Simulation summary

the 180° domain wall on (010) in polar orthorhombic (Pca21) HfO2, with the tetragonal pattern kept and the polar layers shifted by half a cell, strained across the polar axis by +3% along a and 0% along b; LDA on r²SCAN+rVV10 geometries (remark: not checked against measurements); domain wall formation energy (DWE) 390 mJ/m²; wall-migration barrier for the entire wall advancing one step, each O staying in its own cation tetrahedron 25.0 mJ/m²